{"compound": "CdIn3", "space_group": "P63/mmc", "system": "(0001) surface, 10.8 Å film", "method": "PET-OMat-S (machine-learned potential)", "E_surf [J/m2]": 0.22}
{"compound": "orthorhombic TiTaO4(010)", "space_group": "Cmmm, no. 65", "system": "10.2 Å film", "method": "SevenNet-0 (machine-learned potential)", "E_surf [J/m2]": 0.61}
{"compound": "Si2N2O", "space_group": "Cmc21", "system": "(110) surface, 18.8 Å film", "method": "GGA-PBEsol", "E_surf [J/m2]": 1.93}
{"compound": "SrZn2N2", "space_group": "P-3m1", "system": "(11-20) surface, 7.1 Å film", "method": "PET-MAD-S 1.6 (machine-learned potential)", "E_surf [J/m2]": 1.19}
{"compound": "TaNbAsP", "space_group": "Imm2", "system": "(010) surface, 8.5 Å film", "method": "GGA-PBEsol", "E_surf [J/m2]": 2.83}
{"compound": "thortveitite-type In2Ge2O7(110)", "space_group": "C2/m, no. 12", "system": "16.0 Å film", "method": "MACE-MPA-0 (machine-learned potential)", "E_surf [J/m2]": 0.75}
{"compound": "A-type Lu2O3", "space_group": "P-3m1", "system": "(10-11) surface, 10.9 Å film", "method": "GGA-PBE", "E_surf [J/m2]": 1.92}
{"compound": "Bi3SbS3Te3", "space_group": "Cm", "system": "(010) surface, 6.3 Å film", "method": "GGA-PBEsol", "E_surf [J/m2]": 0.34}
{"compound": "3C-Ag(001)", "system": "6.1 Å film", "method": "EAM (force field)", "E_surf [J/m2]": 0.97, "experimental value": "Ag (Fm-3m): mean surface energy 1.14 J/m² (crystal-vapour)"}
{"compound": "anatase-type SnO2(100)", "system": "4.0 Å film", "method": "LDA", "E_surf [J/m2]": 1.11}
{"compound": "orthorhombic ScLaO3(001)", "space_group": "Pnma, no. 62", "system": "8.5 Å film", "method": "GGA-PBEsol", "E_surf [J/m2]": 1.23}
{"compound": "PtSn4-type Sn4Ir(110)", "system": "11.3 Å film", "method": "PET-OMat-S (machine-learned potential)", "E_surf [J/m2]": 0.67}